{"formula": "MgInZrN3", "sg": "C2/m", "xc": "DFT-r2SCAN", "crystal density [g/cm3]": 6.36, "energy relative to competing phases [meV/atom]": 103, "cohesion energy [eV per atom]": 5.03}